First-principles data

Q: What does MACE-MPA-0+D3(BJ) (machine-learned potential) give for KAg3ZrSe4 [P-43m]?
A: The formation energy is -0.64 eV/atom.

Task: estimate the PET-OMat-S (machine-learned potential) result for RhCu5 [No. 12].
Answer: formation energy 0.02 eV/atom

Task: estimate the MACE-MPA-0 (machine-learned potential) result for Ni2AgCuAl6 [No. 156].
Answer: formation energy -0.33 eV/atom

Task: estimate the PET-OMat-S (machine-learned potential) result for ZrNiSi [No. 129].
Answer: formation energy -0.86 eV/atom

Q: What does rev-vdW-DF2 give for a sheet of Hf3Zr2S9Te [Cm] (1 layer) (remark: doubtful: it includes the strain energy of another functional's geometry)?
A: The formation energy is -1.61 eV/atom.

Task: estimate the r²SCAN+rVV10 result for a two-dimensional structure of FeGeOSe [No. 29] (1L) (remark: not the ground state).
Answer: formation energy -0.63 eV/atom

Task: estimate the MACE-MPA-0 (machine-learned potential) result for LaCuNiGe2 [P4/nmm].
Answer: formation energy -0.66 eV/atom

Q: What does LDA give for ZnGa2Te4 [No. 121] (remark: doubtful: it includes the strain energy of another functional's geometry)?
A: The formation energy is -0.27 eV/atom.

Q: What does r²SCAN+SOC give for Mg5La6Ag [No. 65] (remark: doubtful: it includes the strain energy of another functional's geometry)?
A: The formation energy is -0.14 eV/atom.

Q: What does PET-MAD-S 1.6+D3(BJ) (machine-learned potential) give for Cu2HfS3 [P21/m]?
A: The formation energy is -1.09 eV/atom.

Task: estimate the LDA result for SrPb4Se5 [No. 71] (remark: doubtful: it includes the strain energy of another functional's geometry).
Answer: formation energy -0.91 eV/atom

Task: estimate the vdW-DF-cx result for ordered Ta2.5Nb1.5N3 [No. 12] (remark: doubtful: it includes the strain energy of another functional's geometry).
Answer: formation energy -1.31 eV/atom

Q: What does LDA give for ordered CaPbTe1.5S0.5 [No. 139] (remark: doubtful: it includes the strain energy of another functional's geometry)?
A: The formation energy is -1.06 eV/atom.

Q: What does PET-MAD-S 1.6 (machine-learned potential) give for Ta5Re6Si [No. 65]?
A: The formation energy is -0.41 eV/atom.

Q: What does PBEsol give for Hf2ScRh2In3 [No. 40]?
A: The formation energy is -0.63 eV/atom.

Q: What does PBEsol give for Hf4NbC2N3 [No. 107]?
A: The formation energy is -1.47 eV/atom.

Task: estimate the PBEsol result for PdZrAs2 [No. 129].
Answer: formation energy -0.80 eV/atom

Q: What does HSE06 give for MgNiGa [No. 189] (remark: doubtful: it includes the strain energy of another functional's geometry)?
A: The formation energy is -0.31 eV/atom.

Q: What does PBEsol give for Cs2MgBrCl3 [No. 71]?
A: The formation energy is -1.97 eV/atom.

Task: estimate the r²SCAN result for LaFe2PN [Cmcm].
Answer: formation energy -0.69 eV/atom

Q: What does BEEF-vdW give for Sc5Cu4Al [No. 123] (remark: doubtful: it includes the strain energy of another functional's geometry)?
A: The formation energy is -0.31 eV/atom.

Q: What does HSE06 give for tetragonal SrTiO3 [I4/mcm]?
A: The formation energy is -3.32 eV/atom.
In experiments on SrTiO3 (Pm-3m), the formation enthalpy is -1680.7 kJ/mol (298 K).

Q: What does rev-vdW-DF2 give for Nb2CuAl3 [No. 194]?
A: The formation energy is -0.41 eV/atom.

Q: What does OFR2 give for SrRuAgP [No. 129] (remark: doubtful: it includes the strain energy of another functional's geometry)?
A: The formation energy is -0.64 eV/atom.

Q: What does TM give for Ti2PdNi2 [No. 127] (remark: doubtful: it includes the strain energy of another functional's geometry)?
A: The formation energy is -0.46 eV/atom.

Q: What does rVV10 give for NbMo2S2Se4 [No. 8]?
A: The formation energy is -0.78 eV/atom.

Q: What does r²SCAN give for Ba3FeSn2O9 [No. 164]?
A: The formation energy is -2.34 eV/atom.

Task: estimate the SevenNet-l3i5 (machine-learned potential) result for Fe2PtB2 [No. 127].
Answer: formation energy -0.23 eV/atom

Task: estimate the LDA result for Co3Ni2Cu2 [R3m] (remark: doubtful: it includes the strain energy of another functional's geometry).
Answer: formation energy 0.07 eV/atom

Task: estimate the PET-OMat-S (machine-learned potential) result for CsPbBiCl6 [No. 149].
Answer: formation energy -1.51 eV/atom

Q: What does rSCAN give for TiV2Ta3Ge3 [Amm2] (remark: doubtful: it includes the strain energy of another functional's geometry)?
A: The formation energy is -0.44 eV/atom.

Task: estimate the PET-OMAD-S (machine-learned potential) result for Sc4BBrCl4 [No. 12].
Answer: formation energy -1.69 eV/atom